HSE06 gives the point defect Sn_As in zincblende aluminum arsenide a distance from the Sn atom to its nearest neighbour, Al (charge +1) of 2.58 Å, a displacement of the Sn atom from the lattice site (charge +1) of 0.18 Å, a distance from the Sn atom to its nearest neighbour, Al (charge 0) of 2.56 Å and a displacement of the Sn atom from the lattice site (charge 0) of 0.08 Å.